Simulation summary

SrZr2CN2(01-11) slab [P-3m1]
functional: r²SCAN
work function: 1.66 eV

Li9Co8Al19(11-24) slab [P-31m], no spin
functional: r²SCAN
work function: 3.78 eV